Computed values

1. m-hafnium dioxide, Sn at the Hf position adjacent to F at the O position, charge 0, spin 1/2, on the O site with 3 Hf at a mean 2.08 Å, about C1 symmetry, nucleus: O with 3 Hf at 2.09 to 2.20 Å, 2.55 Å from the atom with the most spin: r²SCAN on HSE06 geometries (remark: this charge is never the stable one) eQV_zz/h at the ¹⁷O nucleus 0.91 MHz, spin density integrated over the atom's Voronoi cell 0.071 electrons